aqueous equilibrium [PbCl3]⁻ + Cl⁻ + H2O ⇌ [PbCl4(H2O)]²⁻ by ωB97M-V/C-PCM//B3LYP-D4 with no outer waters (remark: the same calculation in ωB97M-V/SMD missed its lab check) -> log10 of the binding constant at 25 °C -2.6
thermal ALD of Rh on Rh(211) from Rh(acac)3, then H2O, doses: 10 Pa for 2 s then 100 Pa for 10 s, with 5 s purges, acac: acetylacetonate by a mean-field microkinetic model on r2SCAN+rVV10//rev-vdW-DF2 (worse than guessing on published processes) (remark: this model missed its lab check; every site acts as a step edge in the model; the model has no sink for the precursor's carbon, so any that stays limits growth; saturation is unsure, as dense layers rebuild the surface; the slab's lower magnetic state isn't used) -> lowest temperature of the ALD window (scanned from 50 to 400 °C) 150 °C
reaction MoHCl(g) → MoH(g) + Cl(g) by ωB97M-V//ωB97X-D3(BJ) (remark: not checked against measurements) -> bond dissociation energy at 0 K 3.96 eV
orthorhombic Hf0.5Zr0.5O2 between W(001) electrodes, W atom (bonded to 2 O at 2.17 to 2.18 Å and 7 W at 2.75 to 3.25 Å; in the electrode's outer plane that the polarization points towards) in a stack by DFT-r2SCAN (remark: one small model of the interface) -> Bader charge of W (ground state) 0.46 e
gallium monoarsenide, Er_{Ga} defect, dopant-favourable growth limit, (Δμ_Er, Δμ_Ga) = (-3.52, -0.9) eV with respect to the elements by r2SCAN with HSE06 band edges (remark: the guest's 4f shell is frozen; not checked against measurements) -> formation energy with Fermi level at valence band top (charge +2) 2.76 eV, formation energy with Fermi level at valence band top (charge 0) 2.24 eV, formation energy with Fermi level in mid gap 2.24 eV
aqueous [Hg(NH3)(H2O)5]²⁺, octahedral, singlet by B3LYP-D4/C-PCM with 12 explicit outer waters -> mean bond length from Hg to ammonia 2.123 Å, mean bond length from Hg to water 2.621 Å, number of hydrogen bonds donated to the outer waters 12, number of hydrogen bonds accepted from the outer waters 4
amorphous InGaZnO4 (cooled at 3 K/ps), O atom (bonded to 1 In, 1 Ga and 2 Zn; 3.73 Å from the defect) at an O vacancy (charge 0; the missing O was bonded to 1 In, 1 Ga and 2 Zn; nearest metals Ga at 1.6 Å, Zn at 1.9 Å, Zn at 2.5 Å, In at 2.5 Å and Ga at 3.5 Å) by LAK on r2SCAN geometries (remark: such values missed their lab check; a learned potential made the glass) -> quadrupole coupling C_Q of ¹⁷O 2.22 MHz
polar Pca2₁ ZrO2 containing Mg on 3.12% of cation sites together with compensating O-site vacancies on 1.56% of O sites, biaxially strained (+2%) (111) film, single Zr31MgO63 SQS, coherent polarization reversal, O-crossing path through Pbcm (cation planes traversed) by DFT-PBEsol (remark: not checked against measurements) -> switching barrier 140.6 meV per formula unit, energy of the reversed state relative to the start, with the dopants left in place -1.6 meV per formula unit, spontaneous polarization (half the charge switched along c) 69.5 μC/cm²
Cu/Cu(2 ML)/Ru(0001) (single adatom, pseudomorphic film) by r2SCAN+rVV10 (remark: the added element's arrangement is assumed) -> distance to the nearest Cu atom (at the easiest hop's saddle) 2.30 Å, height above the clean surface's outermost atom (at the easiest hop's saddle) 1.63 Å, Bader charge (at the easiest hop's saddle) -0.04 e, magnitude of its Hirshfeld spin moment (at the easiest hop's saddle) 0.00 μB
gas-phase reaction ZnCl(NEt2) → ZnCl + NEt2 by a collision-limit estimate on CCSD(T)//PBE0-D3(BJ) (remark: not checked against measurements) -> log10 of an upper bound on the high-pressure rate constant in s⁻¹ (200 °C) -16.0, log10 of an upper bound on the high-pressure rate constant in s⁻¹ (300 °C) -9.9, log10 of an upper bound on the high-pressure rate constant in s⁻¹ (400 °C) -5.7
atomic F on the Si-terminated C54-TiSi2(111) surface, axes a < b < c, 1.5 F atoms/nm², most stable site by BEEF-vdW on rescaled rev-vdW-DF2 geometries (remark: the same calculation in rev-vdW-DF2 missed its lab check on pure metals; the clean surface is partly reconstructed) -> adsorption energy (F taken from gaseous HF minus ½ H2, negative if exothermic) -1.18 eV
cubic indium monophosphide in F-43m, under [111] uniaxial compressive stress by DFT-r2SCAN -> distance between the In-P neighbours that the load stretches most (at 22% compressive strain) 2.575 Å, distance between the In-P neighbours that the load stretches most (at 23.1% compressive strain) 2.582 Å, distance between the In-P neighbours that the load stretches most (at 24% compressive strain) 2.588 Å, distance between the In-P neighbours that the load stretches most (at 26% compressive strain) 2.606 Å